| Formula | Case | Theory | Remark | Result |
|---|---|---|---|---|
| amorphous HfO2 with 6.7 OH/nm² | tetrakis(dimethylamido)hafnium adsorbed on a full inhibitor layer of trichloro(propyl)silane (bound by Si(nPr)Cl3 + H* → SiC3H7Cl2* + HCl; 2.5 per nm²), less one molecule per cell,, at a gas pressure of 10 Pa, in a 1.19 nm² simulation cell | transition-state theory on optB88-vdW//r2SCAN+rVV10 | not checked against measurements; one patch of a glass that a learned potential made; with estimated vibrations | log10 θeq of the intact molecule at 250 °C, neglecting reactions -3.8 |
| Ru(0001) (clean surface) | bis(2,4-dimethylpentadienyl)ruthenium adsorbed on a full inhibitor layer of bis(dimethylamino)dimethylsilane (bound by SiMe2(NMe2)2 → SiC6H17N2* + ½ H2; 1.9 per nm²), less one molecule per cell,, at a gas pressure of 10 Pa, in a 1.57 nm² simulation cell | transition-state theory on r2SCAN+rVV10 | not checked against measurements; with estimated vibrations | log10 θeq of the intact molecule at 250 °C, neglecting reactions -4.9 |
| amorphous SiO2 with 4.1 OH/nm² | RuO4 adsorbed on a full inhibitor layer of CF3COOH (bound by CF3COOH + OH* → C2O2F3* + H2O; 3.4 per nm²), at a gas pressure of 10 Pa, in a 1.45 nm² simulation cell | transition-state theory on r2SCAN+rVV10 | not checked against measurements; one patch of a glass that a learned potential made; the slab has a lower form; with estimated vibrations | log10 θeq of the intact molecule at 250 °C, neglecting reactions -7.8 |
| β-Si3N4(0001) with 6.0 OH/nm² and 6.0 NH/nm² | (2,4-dimethylpentadienyl)(ethylcyclopentadienyl)ruthenium adsorbed, at a gas pressure of 10 Pa, in a 1.50 nm² simulation cell | transition-state theory on r2SCAN+rVV10 | not checked against measurements; the slab has a lower form | log10 θeq of the intact molecule at 250 °C, neglecting reactions -5.3 |
| bare W(110) | MoCl5 adsorbed on a full inhibitor layer of butylphosphonic acid (bound by BuPO3H2 → PC4H10O3* + ½ H2; 5.4 per nm²), less one molecule per cell,, 1.48 nm² cell, gas at 10 Pa | transition-state theory on optB88-vdW//r2SCAN+rVV10 | not checked against measurements; the adsorbed precursor is ionized, so this holds only at about one per cell; the reference layer relaxed to a lower form; with estimated vibrations | log10 θeq of the intact molecule at 400 °C, neglecting reactions 0.0 |